Computed values

## 0°-aligned BN bilayer undergoing interlayer slip from Ab-Bc to Ab-Ca stacking, under a vertical pressure of 1 GPa, sites lettered from the bottom, anions in capitals
optB86b-vdW results
remark: not checked against measurements; this method probably binds layers somewhat too strongly
activation energy for interlayer sliding: 5.70 meV per unit cell
E_barrier/A for interlayer sliding: 1.045 meV/Å^2